Computed values

At the DFT-r2SCAN level, the point defect Sr_Si in beta-Si3N4 (remark: this charge state isn't settled) shows a nearest-neighbor Sr-N distance (charge state +4) of 2.41 Å, a Δr(Sr) from the lattice site, q = +4 of 2.56 Å, a nearest-neighbor Sr-N distance (charge state +3) of 2.41 Å, a Δr(Sr) from the lattice site, q = +3 of 2.49 Å, a nearest-neighbor Sr-N distance (charge state -1) of 2.35 Å and a Δr(Sr) from the lattice site, q = -1 of 2.26 Å.